[r²SCAN] AlBGa₂N₄ in P-42m (remark: without LO-TO splitting): highest zone-center phonon = 767 cm-1
[PBEsol] AgF₆NaSn₂ in R3: formation energy = -2.09 eV/atom
[optB88-vdW] AlFe₂Pt₂ in C2/m (remark: doubtful: it includes the strain energy of another functional's geometry): formation energy = -0.41 eV/atom
[r²SCAN] SiTaZr in Fmmm: density of states within about 0.2 eV of the Fermi level = 0.516 states/eV per atom, Drude plasma energy (mean over directions) = 4.019 eV, resistivity times mean free path, ρλ (mean over directions) = 14.71 10⁻¹⁶ Ω m², energy relative to the P4/nmm structure = 48.64 meV/atom
[MACE-MPA-0 (machine-learned potential)] MgLaPdSi2 in I-4m2 (remark: without LO-TO splitting): highest zone-center phonon = 399 cm-1
[r²SCAN] Al₄As₄MgSe in R3m, on the lattice of CdAl4As4Se: static dielectric constant = 9.8
[PET-OMat-S (machine-learned potential)] half-Heusler MgPtSb, +1% biaxial strain in the (110) plane: lowest optical phonon at the zone centre (negative if imaginary) = 116.8 cm⁻¹
[HSE06] CSiSn in P-3m1, -3% uniaxial strain along [1-100]: lowest optical phonon at the zone centre (negative if imaginary) = 80.94 cm⁻¹